gas-phase reaction Co(EtCp)2 + H2O → Co(EtCp)(OH) + EtCpH
functional: PBE0-D3(BJ)
remark: not checked against measurements; a ground state's spin is unsure; the products need a change of spin; the barrier from the reactants' complex may be much higher
activation enthalpy at 298 K (one step, from separated reactants): 104.0 kJ/mol
activation entropy at 298 K and 1 bar (one step, from separated reactants): -138 J/(mol K)

gas-phase reaction AlH2(nPr) → AlH3 + propene
functional: CCSD(T)//PBE0-D3(BJ)
remark: the same calculation in ωB97M-V missed its lab check
activation enthalpy at 298 K (one step): 109.3 kJ/mol

gas-phase reaction Si(NMe2)(OMe)3 → SiH(OMe)3 + MeN=CH2
functional: CCSD(T)//PBE0-D3(BJ)
remark: not checked against measurements; a structure keeps a stray imaginary mode
activation enthalpy at 298 K (one step): 332.8 kJ/mol

gas-phase reaction SiCl(CH3)3 + SiH(OSiH3)3 → Si(CH3)3(Si(OSiH3)3) + HCl, second reactant: a molecular model of a hydride; surface modeled: silica
functional: PW6B95-D3(BJ)//ωB97X-D3(BJ)
remark: not checked against measurements
activation enthalpy at 298 K (from separated reactants, singlet path): 220.8 kJ/mol

gas-phase protolytic ligand exchange between TiF4 and (CH3)2NNH2 forming Ti(CH3N(CH3)NH)F3 and HF
functional: ωB97M-V//ωB97X-D3(BJ)
remark: this method missed its lab check on activation energies; the saddle lies below the separated products
activation enthalpy at 298 K (from separated reactants, singlet path): 22.5 kJ/mol

gas-phase reaction Hf(OEt)4 + H2O → Hf(OH)(OEt)3 + EtOH
functional: ωB97M-V//PBE0-D3(BJ)
remark: not checked against measurements; the saddle lies below the separated products; the reactants first form a complex; the barrier from the reactants' complex may be much higher
activation enthalpy at 298 K (one step, from separated reactants): -14.1 kJ/mol
Gibbs energy of activation at 298 K and 1 bar (one step, from separated reactants): 38 kJ/mol
Gibbs energy of activation at 500 K and 1 bar (one step, from separated reactants): 74 kJ/mol
Gibbs energy of activation at 700 K and 1 bar (one step, from separated reactants): 109 kJ/mol

gas-phase oxidative addition of SiH2Cl2 to Ir(CH2CHCH2)(CO)2 to form IrH(CH2CHCH2)(SiHCl2)(CO)2
functional: PBE0-D3(BJ)//ωB97X-D3(BJ)
remark: the same calculation in ωB97M-V missed its lab check on activation energies
activation enthalpy at 298 K (from separated reactants, singlet path): -7.9 kJ/mol

the gas-phase reaction TiCl3(O2CH) → TiHCl3 + CO2
functional: ωB97M-V//PBE0-D3(BJ)
remark: not checked against measurements
activation enthalpy at 298 K (one step): 149.4 kJ/mol
Gibbs energy of activation at 298 K and 1 bar (one step): 150 kJ/mol
Gibbs energy of activation at 500 K and 1 bar (one step): 150 kJ/mol
Gibbs energy of activation at 700 K and 1 bar (one step): 150 kJ/mol

gas-phase reaction TaCl4(NiPr2) → TaHCl4 + iPrN=CMe2
functional: ωB97M-V//PBE0-D3(BJ)
remark: not checked against measurements; the saddle lies below the separated products
activation enthalpy at 298 K (one step): 177.1 kJ/mol
Gibbs energy of activation at 298 K and 1 bar (one step): 180 kJ/mol
Gibbs energy of activation at 500 K and 1 bar (one step): 181 kJ/mol
Gibbs energy of activation at 700 K and 1 bar (one step): 182 kJ/mol

gas-phase reaction Ta(NtBu)(NEtMe)3 + H2 → Ta(NtBu)H(NEtMe)2 + HNEtMe
functional: r²SCAN-D4//PBE0-D3(BJ)
remark: not checked against measurements
activation enthalpy at 298 K (one step, from separated reactants): 93.6 kJ/mol

the gas-phase reaction Hf(NEt2)4 + HF → HfF(NEt2)3 + HNEt2
functional: ωB97M(2)//PBE0-D3(BJ)
remark: not checked against measurements; the reactants first form a complex; the barrier from the reactants' complex may be much higher
activation enthalpy at 298 K (one step, from separated reactants): -39.3 kJ/mol

gas-phase abstraction Ru(CH2CHCHCH2)(PhEt) + CH3 → Ru(cyclo[C(CH2CH2)CHCHCHCHCH])(CH2CHCHCH2) + CH4, PhEt: ethylbenzene
functional: PW6B95-D3(BJ)//ωB97X-D3(BJ)
remark: the same calculation in ωB97M-V missed its lab check on activation energies
activation enthalpy at 298 K (from separated reactants, doublet path): 43.0 kJ/mol